First-principles data

* gas-phase reaction Fe(dmbd)(CO)3 → Fe(CO)3 + dmbd, dmbd: 2,3-dimethylbutadiene: PBE0-D3(BJ) shortest Fe-C distance to the leaving ligand in the reactant 2.054 Å, longest Fe-C distance to the leaving ligand in the reactant 2.066 Å, total Wiberg-Mayer bond order to the leaving ligand 1.45, Bader charge on the leaving ligand in the reactant -0.25 e, electronic dissociation energy to unrelaxed fragments 449 kJ/mol